{"compound": "MnO3Sb", "space_group": "R3m", "system": "-3% biaxial strain in the (0001) plane", "method": "revTPSS", "highest spin moment of any atom [Bohr magnetons]": 3.633}
{"compound": "Al3Fe2LiO8", "space_group": "R3m", "method": "r²SCAN", "highest spin moment of any atom [Bohr magnetons]": 4.050}
{"compound": "As4Co2Zr9", "space_group": "P4/mbm", "method": "GGA-PBE", "highest spin moment of any atom [Bohr magnetons]": 0.000}
{"compound": "Al2F9Mn", "space_group": "Cmcm", "method": "r²SCAN", "highest spin moment of any atom [Bohr magnetons]": 3.770}